compound & space group & system & method & remark & electron affinity (EA) [eV] \\
\hline
(101)-oriented alpha-copper(I) tetrabromoaluminate surface & - & 10.0 Å slab & r2SCAN & - & 2.84 \\
In$_6$Ga$_2$TeSe$_7$ & Cm, No. 8 & nanosheet, thickness 1 layer & PBEsol+D3(BJ) & doubtful & 4.08 \\
ordered InSe$_{0.5}$S$_{0.5}$ & P6$_3$mc, No. 186 & nanosheet, thickness 1 layer & PBEsol+D3(BJ) & doubtful & 4.62 \\
(100)-oriented Sr$_2$Ca$_2$Bi$_2$S surface & I4/mmm, No. 139 & 10.3 Å slab & HSE12 & - & 2.30 \\
Sc2MnNiO6 & P21/c & (010) surface, 5.3 Å film & PBEsol & not the ground state & 4.93 \\
Mg2Cd2Se3Te & R3m & (11-20) surface, 4.3 Å film & r2SCAN & - & 3.30 \\
GeGaSbSe & P3m1, No. 156 & nanosheet, 2 ML & rVV10 & doubtful & 5.06 \\
(100)-oriented AlTiTaO$_6$ surface & P4$_2$nm, No. 102 & 4.6 Å slab & PBEsol & - & 4.73 \\
(100)-oriented Ag$_2$AlBSe$_4$ surface & I-4, No. 82 & 14.4 Å slab & PBEsol+D3(BJ) & - & 4.79 \\
KCNS & - & film with its surfaces parallel to the (010) planes, thickness ≈ 13 Å & MS2 & - & 1.50 \\
(110)-oriented Sn$_3$Se$_4$ surface & C2/m, No. 12 & 3.8 Å slab & MS-B86bl & - & 4.44 \\
Ba$_2$AuP & - & film with its surfaces parallel to the (110) planes, thickness: approx. 8 Å, indexing: ordered cell & PBEsol+D3 & - & 2.70 \\